Calculated properties

Calculations on PdAu5Ga2Bi2 [P3m1] with PET-OMat-S (machine-learned potential) (remark: doubtful: it relaxed to a cell whose proportions differ from the given one's by over 8%; without LO-TO splitting) yield a maximum zone-center phonon frequency (no LO-TO splitting) of 171 cm^-1.

Calculations on hcp Ru [P63/mmc] (-0.8% biaxial strain in the (0001) plane) with GFN1-xTB (tight binding) (remark: without LO-TO splitting) yield a maximum zone-center phonon frequency (no LO-TO splitting) of 196 cm^-1.

Calculations on B2 nickel monoaluminide [Pm-3m] with r²SCAN (remark: without LO-TO splitting) yield a maximum zone-center phonon frequency (no LO-TO splitting) of 311 cm^-1.

With PET-MAD-S 1.6 (machine-learned potential), we obtain for ZrTa2Ti3Sn3 [Amm2] (remark: without LO-TO splitting) a maximum zone-center phonon frequency (no LO-TO splitting) of 307 cm^-1.

Calculations on MoPt7 [P-6m2] with GGA-PBEsol (remark: without LO-TO splitting) yield a maximum zone-center phonon frequency (no LO-TO splitting) of 190 cm^-1.

Calculations on HfTi2Cr2N5 [R-3m] with PET-OMat-S (machine-learned potential) (remark: not the ground state; without LO-TO splitting) yield a maximum zone-center phonon frequency (no LO-TO splitting) of 566 cm^-1.

With GGA-PBEsol, we obtain for W2RuPd2Si4 [P3m1] (remark: without LO-TO splitting) a maximum zone-center phonon frequency (no LO-TO splitting) of 343 cm^-1.

With PET-OMat-S (machine-learned potential), we obtain for Mg2Co2CuO5 [Amm2] (remark: without LO-TO splitting) a maximum zone-center phonon frequency (no LO-TO splitting) of 728 cm^-1.

Calculations on MoFe4Au [F-43m] with MACE-MPA-0 (machine-learned potential) (remark: without LO-TO splitting) yield a maximum zone-center phonon frequency (no LO-TO splitting) of 251 cm^-1.

Calculations on FeCo2Pb [Fm-3m] with BEEF-vdW (remark: without LO-TO splitting) yield a maximum zone-center phonon frequency (no LO-TO splitting) of 189 cm^-1.

With rVV10, we obtain for C2H8CdI2N4Te2 [P2_1/c] (remark: without LO-TO splitting) a maximum zone-center phonon frequency (no LO-TO splitting) of 3483 cm^-1.

Calculations on WCu2Zn [P4/mmm] with GGA-PBEsol (remark: without LO-TO splitting) yield a maximum zone-center phonon frequency (no LO-TO splitting) of 237 cm^-1.

Calculations on AuBiF6 [Fm-3m] with SevenNet-l3i5 (machine-learned potential) (remark: without LO-TO splitting) yield a maximum zone-center phonon frequency (no LO-TO splitting) of 380 cm^-1.

With PET-OMat-S (machine-learned potential), we obtain for Fe2AgSe2 [I4/mmm] (remark: without LO-TO splitting) a maximum zone-center phonon frequency (no LO-TO splitting) of 283 cm^-1.

Calculations on ZnPb2SnS4 [C2/m] with r²SCAN (remark: doubtful: it relaxed to a cell whose proportions differ from the given one's by over 8%; without LO-TO splitting) yield a maximum zone-center phonon frequency (no LO-TO splitting) of 384 cm^-1.

Calculations on HfTiZr4Si4 [P4/m] with PET-OMat-S (machine-learned potential) (remark: without LO-TO splitting) yield a maximum zone-center phonon frequency (no LO-TO splitting) of 411 cm^-1.